Q: What does transition-state theory on rev-vdW-DF2//r2SCAN+rVV10 give for the reaction O-InEt2* + O3 → O-InEt(OOOEt)* (oxidant's insertion; following O-H* + InEt3 → O-InEt2* + C2H6; the grafted In is bonded to one O and one OH of the surface) on OH-terminated α-cristobalite SiO₂(101), 4.9 single SiOH/nm² (1.63 nm² slab cell) (remark: not checked against measurements; an electron probably moves on adsorption; its electronic state is in doubt; one determinant describes ozone poorly; the surface has already gained unpaired spins)?
A: The log k (base 10, s⁻¹) referenced to the adsorbed state, T = 100 °C is 11.7, the log k (base 10, s⁻¹) referenced to the adsorbed state, T = 200 °C is 11.8, the log k (base 10, s⁻¹) referenced to the adsorbed state, T = 300 °C is 11.9 and the log k (base 10, s⁻¹) referenced to the adsorbed state, T = 400 °C is 12.0.